1. tetragonal Fe14CoGaGe4 (#82): r²SCAN with spin-orbit coupling, self-consistent self-consistent r2SCAN magnetocrystalline anisotropy constant K 0.33 MJ/m³, MAE per magnetic atom (r2SCAN, self-consistent) 0.033 meV
2. orthorhombic ReFe4 (#69): r²SCAN with spin-orbit coupling, self-consistent self-consistent r2SCAN magnetocrystalline anisotropy constant K 1.43 MJ/m³, MAE per magnetic atom (r2SCAN, self-consistent) 0.139 meV